DFT results

According to the bands' velocities (r²SCAN, with PBEsol's spin-orbit correction), tetragonal Rh₅Pt₄ in I4/mmm has a plasma energy in r2SCAN, with any correction for spin-orbit coupling of 5.86 eV.

At the the bands' velocities (r²SCAN, with PBEsol's spin-orbit correction) level, rhombohedral BaZr₄Te₈ in R-3m shows a plasma energy in r2SCAN, with any correction for spin-orbit coupling of 2.61 eV.

According to the bands' velocities (r²SCAN, with PBEsol's spin-orbit correction), Sc10Ge3Sb3 in P-62m has a plasma energy in r2SCAN, with any correction for spin-orbit coupling of 2.18 eV.

According to the bands' velocities (r²SCAN, with PBEsol's spin-orbit correction), tetragonal La₃HfPd₁₂ in P4/mmm has a plasma energy in r2SCAN, with any correction for spin-orbit coupling of 3.71 eV.

At the the bands' velocities (r²SCAN, with PBEsol's spin-orbit correction) level, cubic Ti₂ReRh in Fm-3m shows a plasma energy in r2SCAN, with any correction for spin-orbit coupling of 2.59 eV.

At the the bands' velocities (r²SCAN, with PBEsol's spin-orbit correction) level, Zr5AlPb3 in P63/mcm shows a plasma energy in r2SCAN, with any correction for spin-orbit coupling of 2.45 eV.

According to the bands' velocities (r²SCAN, with PBEsol's spin-orbit correction), tetragonal ZrTa₃C₄ in I4/mmm has a plasma energy in r2SCAN, with any correction for spin-orbit coupling of 6.96 eV.

At the the bands' velocities (r²SCAN, with PBEsol's spin-orbit correction) level, hexagonal Ti₅Sn₃ in P6₃/mcm shows a plasma energy in r2SCAN, with any correction for spin-orbit coupling of 2.07 eV.